Computed values

Task: estimate the harmonic transition-state theory on RPBE//rev-vdW-DF2 result for SiH2Cl2* ⟶ SiHCl2* + H* on a 7.6 nm⁻² Si-precovered, Si-terminated IrSi(011) surface (b < a < c) (lateral cell area: 1.57 nm²).
Answer: log10 of the reactive sticking coefficient at 300 °C -8.7

Task: estimate the rev-vdW-DF2 result for Rh(C2H4)2Cp adsorbed on Rh(211) precovered with 7.3 CO per nm² (lateral cell area: 1.78 nm²).
Answer: adsorbate net charge from Bader charge analysis 0.30 e, adsorption-induced work function change -0.91 eV and upper end of the adsorbate's harmonic vibrational spectrum 3148 cm^-1

Q: What does HSE06+D3(BJ)//r2SCAN+rVV10 give for Sn_2 cluster on monolayer WS2 (minimum-energy configuration found, non-reacted with the surface) (remark: the same calculation in r2SCAN+rVV10 missed its lab check)?
A: The E_b = [n E_adatom/slab − E_cluster/slab − (n − 1) E_slab]/n is 0.85 eV, the energy required to detach a single atom from the cluster onto the bare surface as an isolated adatom is 1.69 eV and the E_b = (E_slab + n E_atom − E_cluster/slab)/n is 2.05 eV.

Q: What does DFT (r2SCAN) give for Ge on Al's site next to Ti on Al's site in wurtzite AlN (space group P63mc) (charge -2, atom: Ge with 3 N at 1.99 to 2.10 Å and 1 Ti at 2.40 Å, part of the defect)?
A: The ground-state Bader charge of Ge is 0.65 e.

Task: estimate the r2SCAN+rVV10 result for the etch step *Zn + *OH + HI(g) → *Zn-I + H2O(g) (HI turning OH into H2O) on hydroxylated wurtzite ZnO(0001) with 5.6 bridging OH per nm² (1.08 nm² slab model) (remark: the polar slab has an unscreened field).
Answer: newly formed Zn–I bond distance in the product state 2.78 angstrom

Q: What does r2SCAN+rVV10 give for a gain peak (mostly the antisymmetric Si-O stretch of O bonded to two Si) in the infrared difference spectrum (after less before, reacting groups only, field normal to the surface, 20 cm-1 line width) of the step O-H* + SiH3(NiPr2) → O-SiH3* + HNiPr2 on amorphous SiO2 with 4.1 OH per nm² (1.5 nm² cell) (remark: such values missed their lab check in r2SCAN+rVV10; one small patch, and a learned potential made the glass; the product may have lower forms)?
A: The band position (harmonic approximation) is 1121 cm^-1.

Q: What does r2SCAN ΔSCF give for the nearest metal to an H on metal at an O vacancy holding one H (charge +1) in amorphous In-Ga oxide (In:Ga = 3:1) (remark: not checked against measurements; a learned potential made the glass; some sites aren't minima in HSE06; some sites include a lasting rearrangement of the glass)?
A: The 1σ spread of the Ga 2p core-level binding-energy shift over 10 sites where that atom is Ga is 0.21 eV.

Task: estimate the binary-encounter-Bethe (BEB) theory on G0W0 levels//ωB97X-D3(BJ) result for gaseous Si(tBu)Cl3 (name: (tert-butyl)trichlorosilane) (remark: not checked against measurements).
Answer: peak position of the electron-impact ionization cross section 70 eV

Task: estimate the r2SCAN-D4//rev-vdW-DF2 result for gaseous AlC5H12N in the saturated vapor over solid Al2(C5H10N)2H4 (C5H10N has SMILES C1CC[N-]CC1) (molecular crystal, space group P21/c, 2 formula units per primitive cell) (remark: the same calculation in rev-vdW-DF2 missed its lab check on differences between like compounds; melting and decomposition are ignored; this method overstates metal-organics' vapor pressures, on average over tenfold).
Answer: y_i at T_sat(1 Torr) 1.7e-12

Task: estimate the r2SCAN+rVV10 result for the reaction Si-H + NH3 → Si-NH2 + H2 of one molecule with one Si-H bond in a-Si:H supercell of composition H12Si108 (hydrogen atomic fraction 10%) (at one 1.5 Å bond picked as typical, with the attacked Si bonded to H at 1.50, Si at 2.30, Si at 2.32 and Si at 2.32 Å, and the leaving H to 1 Si, at the transition state) (remark: a learned potential made the glass; the highest of 2 saddles).
Answer: imag. freq. (rest of host fixed) 298 cm^-1, distance of the departing hydrogen atom from the attacked silicon atom 2.00 angstrom, internuclear distance r between the attacked silicon and the nitrogen of the attacking molecule 1.92 angstrom, distance between the N of the molecule and the transferred H 1.03 angstrom and d(H_leaving–H_transferred) 2.13 angstrom

Task: estimate the HSE06-D3(BJ)//r2SCAN+rVV10 with a ωB97M-V cluster correction result for the reaction N-H* + Sn(tBu)(NMe2)3 → N-Sn(tBu)(NMe2)2* + HNMe2 (first ligand exchange) on β-Si3N4(0001) (NH2: 6.0/nm², NH: 6.0/nm²) (lateral cell size 1.50 nm²) (remark: not checked against measurements).
Answer: adsorption energy prior to reaction (negative values indicate binding) -1.01 eV, overall reaction energy ΔE (isolated reactants → isolated products) -0.80 eV and relative energy of the adsorbed product state before desorption (separated reactants = 0) -0.04 eV

Q: What does DFT (r2SCAN) give for a silicon vacancy near the interface between SiO2 and Si0.75Ge0.25(110) strained to the Si lattice (2.6 Å into Si0.75Ge0.25 from interface 2, local environment 2 Ge + 2 Si) (remark: one site in one model; includes a wider rearrangement of the stack; the same calculation in HSE06 missed its lab check)?
A: The E(0/-1) − E_V, with E_V of Si0.75Ge0.25 is 0.29 eV.

Task: estimate the LAK + Landauer transport result for Mo substituting for Si at the (113) twin boundary in C54 TiSi2 (2.79 nm⁻² solute, setting a < b < c) (remark: the same calculation in r2SCAN missed its lab check on pure metals' clean boundaries; may not be converged).
Answer: segregation-induced change in GB specific resistance 0.1 fΩ m², specific resistance 1.76 fΩ m², ⟨R⟩, average electron reflection probability 51.5 % and Landauer conductance divided by cross-sectional area 0.2929 ×10¹⁵ S/m²

Q: What does DFT (r2SCAN) give for an additional S atom in a-Ta2N (avg. across cells) (remark: not checked against measurements; a most stable site has a host atom moved to another place, and a lower one may have been missed; an unconverged hop may be higher; a learned potential made the glass)?
A: The ZPE correction to E_D is 0.00 eV.

Task: estimate the harmonic transition-state theory on optB88-vdW//rev-vdW-DF2 result for the reaction Ir(C2H4)2(acac)* + O* → Ir(C2H4)2* + CH3C(O)2CHC(CH3)O* on Ir(100) (acac: acetylacetonate) (remark: the same calculation in rev-vdW-DF2 missed its lab check on barriers; a bond is so stretched that an adsorbate may be little more than its pieces; the path may rise further; only an estimate, as no saddle converged).
Answer: log10 k_b (s⁻¹ per site, unit coverages) at 300 °C -0.7

Q: What does HISS give for a Ga–Cr defect pair (Ga_{Si}–Cr_{i}) in c-silicon (net magnetization 4 μB (q = +1), 5 μB (q = 0)) (remark: such values missed their lab check)?
A: The vertical photoluminescence energy for electron capture at charge +1 is 0.96 eV, the E_opt (vertical), electron photoionization to the conduction band from charge 0 is 1.11 eV, the vertical emission energy for radiative hole capture at charge state 0 is 0.31 eV and the vertical excitation energy from the VBM to the defect level, initial charge state +1 is 0.46 eV.